Crystal & Symmetry & Case & Method & Remark & Result & expt. \\
\hline
Y3HgS & Pnma, no. 62 & - & r2SCAN with the coupling to phonons & - & Sommerfeld coefficient γ in r2SCAN 7.11 mJ/(mol K²) & - \\
ZnInGaSe4 & I-4 & (110) surface & r2SCAN meta-GGA & may be polar & surface energy 0.57 J/m² & - \\
strontium thiocyanate (Sr(SCN)2) & C2/c, no. 15 & - & GGA-PBEsol & - & bulk modulus 26 GPa & - \\
calcium dioxide (CaO2) & I4/mmm, no. 139 & - & HSE06 hybrid DFT & - & energy of formation -1.89 eV per atom & formation enthalpy = -157.5 kcal/mol (CaC2 type, 298 K) \\
GeMoO4 & C2/m, no. 12 & - & HSE06 hybrid DFT & - & energy of formation -1.79 eV per atom & - \\
Sr2Rh3Ga & R-3m, no. 166 & - & r2SCAN meta-GGA & - & volume 19.1 Å³ per atom & - \\
BiSiTe3 & P-31m, no. 162 & - & vdW-DF-cx & - & net moment 0.00 μB per atom & - \\
NaPTeO5 & P-1 & - & r2SCAN meta-GGA & - & density 4.09 g/cm³; energy above competing phases -36 meV/atom; cohesive energy 4.55 eV/atom & - \\
Fe8Ir & I4/mmm, no. 139 & - & r2SCAN, from the optical spectrum & - & plasma energy of the free electrons 5.30 eV & - \\
ZnSnSbAs & Cc, no. 9 & - & HSE06, intrinsic part, bands filled at 300 K & - & spin Hall conductivity in HSE06 0 ħ/e S/cm; spin Hall conductivity in HSE06 with the spin along its own flow 1 ħ/e S/cm & - \\
ZrTiAs2 & P63mc & - & r2SCAN meta-GGA & - & density 6.35 g/cm³; energy above competing phases 9 meV/atom; cohesive energy 5.22 eV/atom; states at Fermi level 0.41 per eV per atom & - \\
Sc4Bi3Se & Cmmm, no. 65 & - & r2SCAN+rVV10 & - & shear modulus 42 GPa; Young's modulus 105 GPa & - \\
Mg3ZnTe4 & P-43m, no. 215 & - & r2SCAN meta-GGA & - & shear modulus 16 GPa; Young's modulus 41 GPa & - \\
Pr4O4(PO4)Cl & Pmn2_1, no. 31 & - & HSE06 hybrid DFT & 4f levels left out & calculated band gap 6.09 eV & - \\
Cd2Ti3O8 & P6_3mc, no. 186 & - & r2SCANh & - & calculated least direct gap 3.73 eV; calculated band gap with spin-orbit coupling 3.60 eV; density 5.16 g/cm³; energy above competing phases 61 meV/atom & - \\
Ag3FeV2O8 & C2/c, no. 15 & - & r2SCAN meta-GGA & - & largest atomic moment 3.88 μB; magnetisation 0.00 T; lead of parallel spins over the best other order -8 meV per magnetic atom & - \\
Nb6MoRu & I4/mmm, no. 139 & (100) surface & r2SCAN+rVV10 & - & work function 4.50 eV & - \\
LaMg4Pd & Cmcm, no. 63 & spin-orbit: if heavy & r2SCAN meta-GGA & - & resistivity at 300 K of a square wire 8 nm wide in r2SCAN, with any correction for spin-orbit coupling 37.7 μΩ cm & - \\
zinc-blende cadmium(II) telluride & F-43m, no. 216 & - & r2SCAN meta-GGA & - & density 5.65 g/cm³; energy above competing phases -333 meV/atom; cohesive energy 2.24 eV/atom & density = 5.857 g/cm³ (cubic, 298 K, X-ray cell volume), cohesive energy = 2.08 eV per atom (β, 298 K) \\
HgCd4Ga2Se8 & I-4m2, no. 119 & temperature: 600, bands: hse06, carriers: electrons, doping: 19 & strained cells' levels (r2SCAN, without spin-orbit coupling) & - & electrons' deformation potential 4.5 eV & - \\
Zr4CN & I4_1md, no. 109 & (110) surface & r2SCAN meta-GGA & - & work function 3.14 eV & - \\
BaGe6N8 & Imm2 & no spin & r2SCAN meta-GGA & - & volume 13.8 Å³ per atom & - \\
Sr3Ni4As4 & Immm, no. 71 & - & r2SCAN meta-GGA & - & energy of formation -0.79 eV per atom & - \\
alpha-quartz-type FePO4 & P3121 & - & r2SCAN+U & - & energy of formation -2.18 eV per atom & formation enthalpy = -1267 kJ/mol (α, 298 K) \\
Ba5Ta4O15 & P-3m1, no. 164 & - & Boltzmann equation in r2SCAN & - & share of the lattice thermal conductivity that is tunnelling between modes at 300 K by the Boltzmann equation in r2SCAN 13.74 %; ratio of the best direction's lattice thermal conductivity to the worst's at 300 K by the Boltzmann equation in r2SCAN 1.62; lattice thermal conductivity in r2SCAN at 300 K in the worst direction 2.34 W/(m K); mean width of the phonons, as a share of their frequency, at 300 K by the Boltzmann equation in r2SCAN 1.96 %; mean lattice thermal conductivity at 300 K by the Boltzmann equation in r2SCAN 3.32 W/(m K) & - \\
GeAsSe & C2/m & (100) surface & r2SCAN+rVV10 & - & ionization potential 4.96 eV & - \\
K3Se2S & P-62m, no. 189 & - & AMSET without the carriers' screening of phonons (r2SCAN's bands fitted to HSE06's, with spin-orbit coupling) & - & share of polar phonons in the pure crystal's scattering of electrons at 600 K 96 %; ratio of the best axis's peak power factor with electrons at 600 K by AMSET to the worst axis's at that doping 1000; peak power factor with electrons at 600 K by AMSET along the best axis 18.0 μW/(cm K²); conductivity with 10¹⁹ electrons per cm³ at 600 K by AMSET 12 S/cm; mobility with 10¹⁹ electrons per cm³ at 600 K by AMSET 7 cm²/(V s) & - \\
La12Ni6Sb & Im-3, no. 204 & (321) surface, spin-unpolarized & r2SCAN meta-GGA & - & surface energy 0.84 J/m² & - \\
ScPt2Si & Pnma, no. 62 & - & linear response in r2SCAN & - & electron-phonon coupling λ in r2SCAN 0.352 & - \\
GaSiO3 & P-31m & - & HSE06 hybrid DFT & - & calculated band gap 5.49 eV & - \\
MnFeB & C2/m, no. 12 & (20-1) surface & r2SCAN meta-GGA & - & surface energy 2.44 J/m² & - \\
digallium pentatelluride (Ga2Te5) & C2/m, no. 12 & - & r2SCAN+rVV10 & - & shear modulus 14 GPa; Young's modulus 35 GPa & - \\